Formula	Space group	Case	Method	Result
SrPdNiSi5	Imm2	on the lattice of SrPdNiGa5	MGGAC	electronic density of states near the Fermi level (within about 0.2 eV) 0.328 states/eV per atom
orthorhombic SnSc2Sb	Cmcm	-	DFT (r2SCAN)	electronic density of states near the Fermi level (within about 0.2 eV) 0.371 states/eV per atom; arithmetic mean of the Voigt and Reuss shear moduli 37.31 GPa; Hill-averaged Young's modulus 95.31 GPa; Poisson's ratio νH in the Hill approximation 0.277; longitudinal wave speed cL in a polycrystal 4.666 km s⁻¹; polycrystalline shear wave velocity 2.591 km s⁻¹